We ran LC-ωPBE-D3(BJ)/SMD//B3LYP-D4 with no outer waters on the aqueous equilibrium [Ce(H2O)8]³⁺ + C3H2O4²⁻ ⇌ [Ce(C3H2O4)(H2O)8]⁺ (ligand, in any protonation state: malonate) (remark: the same calculation in ωB97M-V/SMD missed its lab check; the method's mean absolute error on like measurements is 8.8 log units) and found that its decadic logarithm of the complexation constant at 25 °C is 9.5.

When the aqueous equilibrium [Cu(NH2OH)(H2O)5]²⁺ + NH2OH ⇌ [Cu(NH2OH)2(H2O)4]²⁺ + H2O (ligand, in any protonation state: hydroxylamine) is calculated with r2SCAN-D4/SMD//B3LYP-D4 with no outer waters (remark: the same calculation in ωB97M-V/SMD missed its lab check; the method's mean absolute error on like measurements is 8.8 log units), the decadic logarithm of the complexation constant at 25 °C is 5.6.